First-principles data

DFT-r2SCAN predicts that Zn₂Al₃GaO₈ (R3̄m) has an ε(0) of 9.1.